DFT-r2SCAN run on near-interface Si dangling bond with two Si and one Ge back-bonds at SiO2 on Si-strained Si0.75Ge0.25(110), 0.8 Å into the Si0.75Ge0.25 from interface 2, total charge +1, reaction: Si-H + H on an anion → bare Si + H2 (remark: one path at one site in one model; the H2 is bound to the site; the same calculation in HSE06 missed its lab check) finished: activated-complex energy relative to an isolated uncharged dangling bond, H2 in vacuum and a hole at the Si0.75Ge0.25 valence-band top = 0.56 eV, final-state energy minus the summed energies of the lone neutral dangling bond, gas-phase H2 and a hole at the Si0.75Ge0.25 valence band edge = 0.39 eV